Simulation summary

AlN(0001) with NH2 (θ = 3/4) and NH3 (θ = 1/4) coadsorbed on separate top-layer Al atoms, F atom (no bond to the surface; accepting 2 H bonds from N) of reacted ClF3 (split into ClF2 (with no bond to the surface) and F (on H)), 1.00 nm⁻² coverage / r2SCAN+rVV10 (remark: the slab has an unscreened polarization field; other products may be lower) / shortest H···acceptor distance among hydrogen bonds accepted from N 1.58 Å / vertical offset Δz from the highest non-H atom of the pre-adsorption surface 2.0 Å